DFT results

CeFeCoP2(100) surface (I-4m2, #119), 7.5 Å film by DFT (PBE) (remark: doubtful) => theoretical band gap E_g 0.00 eV
Ta5NbC6 (P2/m, #10) by TPSS (remark: doubtful: it includes the strain energy of another functional's geometry) => heat of formation -0.68 eV/atom